With WC, we obtain for NaBeP (P4/nmm, tetragonal) a calculated band gap of 1.48 eV.
Calculations on Ag(Zn) in Sc4Co3Zn (P4/mmm, tetragonal) (1 out of 4) with DFT (PBEsol) yield a density of states within about 0.4 eV of the Fermi level of 0.567 states/eV per atom, a spin polarisation near the Fermi level of 1.54 % and a largest spin moment on one atom of 0.416 μB.
With r2SCAN meta-GGA, we obtain for a (11-20) thin film of YNi2Ga (ca. 12 Å thick, in the ordered crystal's own setting, outermost Ga sites occupied by In) a density of states within about 0.2 eV of the Fermi level of 0.672 states/eV per atom.
Calculations on the (101) surface of IrCoGe4 (P4/mmm) (10.0 Å film) with r2SCAN meta-GGA yield a mean distance to the nearest neighbour of 2.440 Å, a distance between the film's outermost nuclei of 8.244 Å and a shortest distance between two atoms of 2.396 Å.
Calculations on a neutral C vacancy (next to 1 Hf, 3 W and 2 Zr) in HfZrW2C4 (C2/m) (32-atom cell, from the pure elements) with PET-MAD-S 1.6 (machine-learned potential) yield a formation energy of 0.38 eV.
With DFT (PBEsol), we obtain for Nb(Zr) in Tl2ZrBr6 (R-3, rhombohedral) (1 out of 4) a calculated widest gap near the Fermi level of 1.593 eV and a calculated gap between filled and empty levels of 0.000 eV.
With r2SCAN meta-GGA, we obtain for Ga(Si) (next to 2 Hf, 2 Mo and 2 Pt) in HfMoPt4Si6 (Pm, monoclinic) (1 out of 12) a lattice constant a of 5.538 Å, a lattice constant b of 3.565 Å, a lattice constant c of 9.396 Å, a mean distance from the doped site to its 6 nearest neighbours of 2.601 Å and a change in volume per atom of 0.728 %.
Calculations on a (010)-oriented La2PtSi2 surface (C2/m, monoclinic) (6.4 Å thick layer) with HSE06 hybrid DFT (remark: doubtful: it includes the strain energy of another functional's geometry) yield a surface energy of 1.39 J/m².
With MVS, we obtain for Zn(Ga) in Nb2GaN (P63/mmc, hexagonal) (x_Zn = 12.5%) a density of states within about 0.4 eV of the Fermi level of 0.450 states/eV per atom.
Calculations on a (100)-oriented La6ZnIn surface (I4/mmm, tetragonal) (13.2 Å thick layer) with DFT (PBEsol) yield a density of states within about 0.2 eV of the Fermi level of 1.210 states/eV per atom.
Calculations on a (10-11)-oriented CsSrBr3 surface (R-3, rhombohedral) (13.4 Å thick layer) with DFT (PBEsol) yield an electron affinity of 1.87 eV.
With r²SCAN+rVV10, we obtain for Y3RhNi (P21/m, monoclinic) a volume of 22.7 Å³ per atom.